DFT results

| crystal | space group | system | method | remark | result |
|---|---|---|---|---|---|
| platinum tin phosphide (Pt5SnP) | P4/mmm, #123 | r2SCAN lattice parameters and atomic positions | r²SCAN + Boltzmann transport with a constant mean free path | this method missed its lab check; the lattice has imaginary phonons at 295 K in one or more functionals; a component's sign depends on the scattering that is assumed | low-field ordinary Hall constant at 295 K for a field applied along the a direction (positive if hole-like) -2.24 ×10⁻¹⁰ m³/C; normal Hall coefficient at 295 K in a weak magnetic field parallel to c (negative for n-type conduction) -3.90 ×10⁻¹⁰ m³/C; direction-averaged ordinary low-field Hall coefficient R_H at 295 K (negative for electrons) -2.79 ×10⁻¹⁰ m³/C |
| HfMo2 | P63/mmc | r2SCAN structure | HSE06 + Boltzmann transport with a constant mean free path | the same calculation in r2SCAN missed its lab check | low-field ordinary Hall constant at 295 K for a field applied along the a direction (positive if hole-like) -3.71 ×10⁻¹⁰ m³/C; normal Hall coefficient at 295 K in a weak magnetic field parallel to c (negative for n-type conduction) 5.75 ×10⁻¹⁰ m³/C; direction-averaged ordinary low-field Hall coefficient R_H at 295 K (negative for electrons) -0.556 ×10⁻¹⁰ m³/C |
| Ni2Ta9S6 | P-62m | r2SCAN structure | r²SCAN + Boltzmann transport with a constant mean free path | this method missed its lab check; so anisotropic that a polycrystal's value can lie far from the mean | low-field ordinary Hall constant at 295 K for a field applied along the a direction (positive if hole-like) -6.93 ×10⁻¹⁰ m³/C; normal Hall coefficient at 295 K in a weak magnetic field parallel to c (negative for n-type conduction) -17.6 ×10⁻¹⁰ m³/C; direction-averaged ordinary low-field Hall coefficient R_H at 295 K (negative for electrons) -10.5 ×10⁻¹⁰ m³/C |
| lanthanum nickel boride (LaNi4B) | P6/mmm, #191 | r2SCAN lattice parameters and atomic positions | PBEsol + Boltzmann transport with a constant relaxation time | the same calculation in r2SCAN missed its lab check on Hall coefficients for a constant mean free path; so anisotropic that a polycrystal's value can lie far from the mean | low-field ordinary Hall constant at 295 K for a field applied along the a direction (positive if hole-like) 2.30 ×10⁻¹⁰ m³/C; normal Hall coefficient at 295 K in a weak magnetic field parallel to c (negative for n-type conduction) 8.37 ×10⁻¹⁰ m³/C; direction-averaged ordinary low-field Hall coefficient R_H at 295 K (negative for electrons) 4.32 ×10⁻¹⁰ m³/C |
| D022 NbNi3 | - | r2SCAN lattice parameters and atomic positions | LAK + Boltzmann transport with a constant relaxation time | the same calculation in r2SCAN missed its lab check on Hall coefficients for a constant mean free path | low-field ordinary Hall constant at 295 K for a field applied along the a direction (positive if hole-like) 1.07 ×10⁻¹⁰ m³/C; normal Hall coefficient at 295 K in a weak magnetic field parallel to c (negative for n-type conduction) 3.64 ×10⁻¹⁰ m³/C; direction-averaged ordinary low-field Hall coefficient R_H at 295 K (negative for electrons) 1.93 ×10⁻¹⁰ m³/C |
| LiRh2Si2 | P4/mbm | r2SCAN structure | r²SCAN+SOC + Boltzmann transport with a constant mean free path | the same calculation in r2SCAN missed its lab check; the mean Hall coefficient's sign depends on the scattering that is assumed | low-field ordinary Hall constant at 295 K for a field applied along the a direction (positive if hole-like) 1.73 ×10⁻¹⁰ m³/C; normal Hall coefficient at 295 K in a weak magnetic field parallel to c (negative for n-type conduction) -3.29 ×10⁻¹⁰ m³/C; direction-averaged ordinary low-field Hall coefficient R_H at 295 K (negative for electrons) 0.055 ×10⁻¹⁰ m³/C |
| rhodium telluride (Rh3Te8) | R-3, #148 | r2SCAN lattice parameters and atomic positions | r²SCAN+SOC + Boltzmann transport with a constant relaxation time | the same calculation in r2SCAN missed its lab check on Hall coefficients for a constant mean free path; without dispersion, so weakly bound layers or chains may lie too far apart; so anisotropic that a polycrystal's value can lie far from the mean | low-field ordinary Hall constant at 295 K for a field applied along the a direction (positive if hole-like) -12.7 ×10⁻¹⁰ m³/C; normal Hall coefficient at 295 K in a weak magnetic field parallel to c (negative for n-type conduction) -15.7 ×10⁻¹⁰ m³/C; direction-averaged ordinary low-field Hall coefficient R_H at 295 K (negative for electrons) -13.7 ×10⁻¹⁰ m³/C |
| Cu3Au-type Pt3Sc | - | - | PBEsol + Boltzmann transport with electron-phonon scattering | the same calculation in r2SCAN missed its lab check on Hall coefficients for a constant mean free path | ordinary Hall coefficient for ω_cτ ≪ 1 at 295 K (R_H < 0 for electrons) 2.35 ×10⁻¹⁰ m³/C; 295 K carrier Hall mobility (phonon scattering only) 16 cm2/V·s |
| Ca-Rh-In compound CaRhIn4 | Pmma, #51 | crystal structure from r²SCAN, cell edges b, c, a in order of increasing length | r²SCAN + Boltzmann transport with a constant mean free path | this method missed its lab check | low-field ordinary Hall constant at 295 K for a field applied along the a direction (positive if hole-like) 7.26 ×10⁻¹⁰ m³/C; ordinary R_H (B ∥ b, B → 0, 295 K) 3.52 ×10⁻¹⁰ m³/C; normal Hall coefficient at 295 K in a weak magnetic field parallel to c (negative for n-type conduction) 9.49 ×10⁻¹⁰ m³/C; direction-averaged ordinary low-field Hall coefficient R_H at 295 K (negative for electrons) 6.76 ×10⁻¹⁰ m³/C |
| Nb4AlC3 | P63/mmc | r2SCAN structure | PBEsol + Boltzmann transport with a constant mean free path | the same calculation in r2SCAN missed its lab check; so anisotropic that a polycrystal's value can lie far from the mean | low-field ordinary Hall constant at 295 K for a field applied along the a direction (positive if hole-like) -12.9 ×10⁻¹⁰ m³/C; normal Hall coefficient at 295 K in a weak magnetic field parallel to c (negative for n-type conduction) -4.26 ×10⁻¹⁰ m³/C; direction-averaged ordinary low-field Hall coefficient R_H at 295 K (negative for electrons) -10.0 ×10⁻¹⁰ m³/C |
| Ba | Cmcm, #63 | axes a < c < b | PBEsol + Boltzmann transport with electron-phonon scattering | the same calculation in r2SCAN missed its lab check on Hall coefficients for a constant mean free path; the structure isn't fully relaxed; the lattice has imaginary phonons at 295 K in one or more functionals; the phonons aren't converged | low-field ordinary Hall constant at 295 K for a field applied along the a direction (positive if hole-like) 5.37 ×10⁻¹⁰ m³/C; ordinary R_H (B ∥ b, B → 0, 295 K) 5.35 ×10⁻¹⁰ m³/C; normal Hall coefficient at 295 K in a weak magnetic field parallel to c (negative for n-type conduction) 13.6 ×10⁻¹⁰ m³/C; direction-averaged ordinary low-field Hall coefficient R_H at 295 K (negative for electrons) 8.12 ×10⁻¹⁰ m³/C; Hall mobility μ_H limited by electron-phonon scattering (T = 295 K, from orientationally averaged quantities) 13 cm2/V·s |
| D022 Al3Nb | I4/mmm, #139 | r2SCAN lattice parameters and atomic positions | r²SCAN+SOC + Boltzmann transport with a constant relaxation time | the same calculation in r2SCAN missed its lab check on Hall coefficients for a constant mean free path; the mean Hall coefficient's sign depends on the scattering that is assumed | low-field ordinary Hall constant at 295 K for a field applied along the a direction (positive if hole-like) -67.5 ×10⁻¹⁰ m³/C; normal Hall coefficient at 295 K in a weak magnetic field parallel to c (negative for n-type conduction) 57.8 ×10⁻¹⁰ m³/C; direction-averaged ordinary low-field Hall coefficient R_H at 295 K (negative for electrons) -25.8 ×10⁻¹⁰ m³/C |
| L12 AgPt3 | - | r2SCAN lattice parameters and atomic positions | PBEsol + Boltzmann transport with a constant mean free path | the same calculation in r2SCAN missed its lab check | ordinary Hall coefficient for ω_cτ ≪ 1 at 295 K (R_H < 0 for electrons) -0.671 ×10⁻¹⁰ m³/C |
| hcp Cd | - | r2SCAN lattice parameters and atomic positions | PBEsol + Boltzmann transport with a constant mean free path | the same calculation in r2SCAN missed its lab check; the mean Hall coefficient's sign depends on the scattering that is assumed | low-field ordinary Hall constant at 295 K for a field applied along the a direction (positive if hole-like) 0.158 ×10⁻¹⁰ m³/C; normal Hall coefficient at 295 K in a weak magnetic field parallel to c (negative for n-type conduction) 4.19 ×10⁻¹⁰ m³/C; direction-averaged ordinary low-field Hall coefficient R_H at 295 K (negative for electrons) 1.50 ×10⁻¹⁰ m³/C |
| Li-Ag-Sn compound Li2AgSn | Fm-3m, #225 | r2SCAN lattice parameters and atomic positions | PBEsol + Boltzmann transport with a constant relaxation time | the same calculation in r2SCAN missed its lab check on Hall coefficients for a constant mean free path; the lattice has imaginary phonons at 295 K in one or more functionals | ordinary Hall coefficient for ω_cτ ≪ 1 at 295 K (R_H < 0 for electrons) 0.207 ×10⁻¹⁰ m³/C |
| zirconium platinum antimonide (Zr6PtSb2) | P-62m, #189 | r2SCAN lattice parameters and atomic positions | HSE06 + Boltzmann transport with a constant mean free path | the same calculation in r2SCAN missed its lab check; so anisotropic that a polycrystal's value can lie far from the mean | low-field ordinary Hall constant at 295 K for a field applied along the a direction (positive if hole-like) -0.607 ×10⁻¹⁰ m³/C; normal Hall coefficient at 295 K in a weak magnetic field parallel to c (negative for n-type conduction) 46.3 ×10⁻¹⁰ m³/C; direction-averaged ordinary low-field Hall coefficient R_H at 295 K (negative for electrons) 15.0 ×10⁻¹⁰ m³/C |
| lanthanum iridium germanide (LaIrGe) | I41md, #109 | r2SCAN lattice parameters and atomic positions | LAK + Boltzmann transport with a constant relaxation time | the same calculation in r2SCAN missed its lab check on Hall coefficients for a constant mean free path | low-field ordinary Hall constant at 295 K for a field applied along the a direction (positive if hole-like) 6.22 ×10⁻¹⁰ m³/C; normal Hall coefficient at 295 K in a weak magnetic field parallel to c (negative for n-type conduction) -1.37 ×10⁻¹⁰ m³/C; direction-averaged ordinary low-field Hall coefficient R_H at 295 K (negative for electrons) 3.69 ×10⁻¹⁰ m³/C |
| Rb-Ga compound RbGa7 | R-3m, #166 | r2SCAN lattice parameters and atomic positions | r²SCAN + Boltzmann transport with a constant mean free path | this method missed its lab check; a component's sign depends on the scattering that is assumed; so anisotropic that a polycrystal's value can lie far from the mean | low-field ordinary Hall constant at 295 K for a field applied along the a direction (positive if hole-like) -73.6 ×10⁻¹⁰ m³/C; normal Hall coefficient at 295 K in a weak magnetic field parallel to c (negative for n-type conduction) -17.3 ×10⁻¹⁰ m³/C; direction-averaged ordinary low-field Hall coefficient R_H at 295 K (negative for electrons) -54.8 ×10⁻¹⁰ m³/C |
| Heusler GaNi2Ta | - | r2SCAN lattice parameters and atomic positions | LAK + Boltzmann transport with a constant mean free path | the same calculation in r2SCAN missed its lab check; the lattice has imaginary phonons at 295 K in one or more functionals | ordinary Hall coefficient for ω_cτ ≪ 1 at 295 K (R_H < 0 for electrons) 2.95 ×10⁻¹⁰ m³/C |
| hafnium iridium germanide (HfIrGe) | Pnma, #62 | DFT-r2SCAN optimised structure, b_0 < a_0 < c_0 | LAK + Boltzmann transport with a constant mean free path | the same calculation in r2SCAN missed its lab check; the mean Hall coefficient's sign depends on the scattering that is assumed | low-field ordinary Hall constant at 295 K for a field applied along the a direction (positive if hole-like) -1.72 ×10⁻¹⁰ m³/C; ordinary R_H (B ∥ b, B → 0, 295 K) 1.18 ×10⁻¹⁰ m³/C; normal Hall coefficient at 295 K in a weak magnetic field parallel to c (negative for n-type conduction) 0.791 ×10⁻¹⁰ m³/C; direction-averaged ordinary low-field Hall coefficient R_H at 295 K (negative for electrons) 0.083 ×10⁻¹⁰ m³/C |
| tetragonal IrTi | - | r2SCAN lattice parameters and atomic positions | PBEsol + Boltzmann transport with a constant mean free path | the same calculation in r2SCAN missed its lab check; the lattice has imaginary phonons at 295 K in one or more functionals; the mean Hall coefficient's sign depends on the scattering that is assumed | low-field ordinary Hall constant at 295 K for a field applied along the a direction (positive if hole-like) 0.070 ×10⁻¹⁰ m³/C; normal Hall coefficient at 295 K in a weak magnetic field parallel to c (negative for n-type conduction) -0.911 ×10⁻¹⁰ m³/C; direction-averaged ordinary low-field Hall coefficient R_H at 295 K (negative for electrons) -0.257 ×10⁻¹⁰ m³/C |
| yttrium nickel boride (YNiB4) | I4/mmm, #139 | r2SCAN lattice parameters and atomic positions | r²SCAN+SOC + Boltzmann transport with a constant relaxation time | the same calculation in r2SCAN missed its lab check on Hall coefficients for a constant mean free path; a component's sign depends on the scattering that is assumed | low-field ordinary Hall constant at 295 K for a field applied along the a direction (positive if hole-like) 2.52 ×10⁻¹⁰ m³/C; normal Hall coefficient at 295 K in a weak magnetic field parallel to c (negative for n-type conduction) -12.1 ×10⁻¹⁰ m³/C; direction-averaged ordinary low-field Hall coefficient R_H at 295 K (negative for electrons) -2.35 ×10⁻¹⁰ m³/C |
| B2 AuCd | Pm-3m, #221 | r2SCAN lattice parameters and atomic positions | HSE06 + Boltzmann transport with a constant relaxation time | the same calculation in r2SCAN missed its lab check on Hall coefficients for a constant mean free path; the lattice has imaginary phonons at 295 K in one or more functionals; the mean Hall coefficient's sign depends on the scattering that is assumed | ordinary Hall coefficient for ω_cτ ≪ 1 at 295 K (R_H < 0 for electrons) 0.001 ×10⁻¹⁰ m³/C |
| ScPtGa | Pnma | r2SCAN structure, axes b < a < c | r²SCAN+SOC + Boltzmann transport with a constant relaxation time | the same calculation in r2SCAN missed its lab check on Hall coefficients for a constant mean free path; a component's sign depends on the scattering that is assumed; so anisotropic that a polycrystal's value can lie far from the mean | low-field ordinary Hall constant at 295 K for a field applied along the a direction (positive if hole-like) 6.26 ×10⁻¹⁰ m³/C; ordinary R_H (B ∥ b, B → 0, 295 K) 2.15 ×10⁻¹⁰ m³/C; normal Hall coefficient at 295 K in a weak magnetic field parallel to c (negative for n-type conduction) 1.30 ×10⁻¹⁰ m³/C; direction-averaged ordinary low-field Hall coefficient R_H at 295 K (negative for electrons) 3.24 ×10⁻¹⁰ m³/C |
| B20 AlPt | P213, #198 | r2SCAN lattice parameters and atomic positions | r²SCAN + Boltzmann transport with a constant relaxation time | this method missed its lab check on Hall coefficients for a constant mean free path | ordinary Hall coefficient for ω_cτ ≪ 1 at 295 K (R_H < 0 for electrons) 4.90 ×10⁻¹⁰ m³/C |
| calcium copper germanide (CaCu2Ge2) | I4/mmm, #139 | r2SCAN lattice parameters and atomic positions | PBEsol + Boltzmann transport with a constant relaxation time | the same calculation in r2SCAN missed its lab check on Hall coefficients for a constant mean free path | low-field ordinary Hall constant at 295 K for a field applied along the a direction (positive if hole-like) 0.826 ×10⁻¹⁰ m³/C; normal Hall coefficient at 295 K in a weak magnetic field parallel to c (negative for n-type conduction) -0.296 ×10⁻¹⁰ m³/C; direction-averaged ordinary low-field Hall coefficient R_H at 295 K (negative for electrons) 0.452 ×10⁻¹⁰ m³/C |
| titanium phosphide (Ti2P) | P-62m, #189 | r2SCAN lattice parameters and atomic positions | HSE06 + Boltzmann transport with a constant mean free path | the same calculation in r2SCAN missed its lab check | low-field ordinary Hall constant at 295 K for a field applied along the a direction (positive if hole-like) -6.60 ×10⁻¹⁰ m³/C; normal Hall coefficient at 295 K in a weak magnetic field parallel to c (negative for n-type conduction) -1.90 ×10⁻¹⁰ m³/C; direction-averaged ordinary low-field Hall coefficient R_H at 295 K (negative for electrons) -5.04 ×10⁻¹⁰ m³/C |
| hexagonal Si2Y | - | r2SCAN lattice parameters and atomic positions | LAK + Boltzmann transport with a constant relaxation time | the same calculation in r2SCAN missed its lab check on Hall coefficients for a constant mean free path; the lattice has imaginary phonons at 295 K in one or more functionals; the mean Hall coefficient's sign depends on the scattering that is assumed | low-field ordinary Hall constant at 295 K for a field applied along the a direction (positive if hole-like) -0.544 ×10⁻¹⁰ m³/C; normal Hall coefficient at 295 K in a weak magnetic field parallel to c (negative for n-type conduction) 0.771 ×10⁻¹⁰ m³/C; direction-averaged ordinary low-field Hall coefficient R_H at 295 K (negative for electrons) -0.106 ×10⁻¹⁰ m³/C |
| hafnium copper silicide (HfCuSi) | Pnma, #62 | DFT-r2SCAN optimised structure, b_0 < a_0 < c_0 | LAK + Boltzmann transport with a constant mean free path | the same calculation in r2SCAN missed its lab check | low-field ordinary Hall constant at 295 K for a field applied along the a direction (positive if hole-like) 3.05 ×10⁻¹⁰ m³/C; ordinary R_H (B ∥ b, B → 0, 295 K) 3.96 ×10⁻¹⁰ m³/C; normal Hall coefficient at 295 K in a weak magnetic field parallel to c (negative for n-type conduction) 1.48 ×10⁻¹⁰ m³/C; direction-averaged ordinary low-field Hall coefficient R_H at 295 K (negative for electrons) 2.83 ×10⁻¹⁰ m³/C |
| CaPdPb | Pnma | r2SCAN structure, axes b < a < c | HSE06 + Boltzmann transport with a constant mean free path | the same calculation in r2SCAN missed its lab check | low-field ordinary Hall constant at 295 K for a field applied along the a direction (positive if hole-like) 0.201 ×10⁻¹⁰ m³/C; ordinary R_H (B ∥ b, B → 0, 295 K) -3.17 ×10⁻¹⁰ m³/C; normal Hall coefficient at 295 K in a weak magnetic field parallel to c (negative for n-type conduction) -4.34 ×10⁻¹⁰ m³/C; direction-averaged ordinary low-field Hall coefficient R_H at 295 K (negative for electrons) -2.44 ×10⁻¹⁰ m³/C |
| Lu3Ir | Pnma | r2SCAN structure, axes c < a < b | r²SCAN + Boltzmann transport with a constant mean free path | this method missed its lab check; the mean Hall coefficient's sign depends on the scattering that is assumed; the bands' parts of the mean Hall coefficient nearly cancel, so unequal scattering could change even its sign | low-field ordinary Hall constant at 295 K for a field applied along the a direction (positive if hole-like) -5.99 ×10⁻¹⁰ m³/C; ordinary R_H (B ∥ b, B → 0, 295 K) 3.08 ×10⁻¹⁰ m³/C; normal Hall coefficient at 295 K in a weak magnetic field parallel to c (negative for n-type conduction) -2.71 ×10⁻¹⁰ m³/C; direction-averaged ordinary low-field Hall coefficient R_H at 295 K (negative for electrons) -1.87 ×10⁻¹⁰ m³/C |
| Ca-Ni-In compound CaNiIn2 | Cmcm, #63 | r²SCAN geometry, a < c < b setting | r²SCAN+SOC + Boltzmann transport with a constant relaxation time | the same calculation in r2SCAN missed its lab check on Hall coefficients for a constant mean free path; a component's sign depends on the scattering that is assumed | low-field ordinary Hall constant at 295 K for a field applied along the a direction (positive if hole-like) 1.00 ×10⁻¹⁰ m³/C; ordinary R_H (B ∥ b, B → 0, 295 K) 3.00 ×10⁻¹⁰ m³/C; normal Hall coefficient at 295 K in a weak magnetic field parallel to c (negative for n-type conduction) 0.036 ×10⁻¹⁰ m³/C; direction-averaged ordinary low-field Hall coefficient R_H at 295 K (negative for electrons) 1.35 ×10⁻¹⁰ m³/C |